Computed values

ZrTi4NbN6 [P2/m, #10], neutral Nb_Ti (site 1 of 2), 24-site supercell, all Δμ = 0 relative to the elemental phases
functional: MS1
remark: doubtful: it includes the strain energy of another functional's geometry
energy of formation: 1.45 eV

ordered In0.75Ga0.25As [Pmm2, #25], neutral Ga_i, 32-site supercell, all Δμ = 0 relative to the elemental phases
functional: PET-OMat-S (machine-learned potential)
energy of formation: 1.48 eV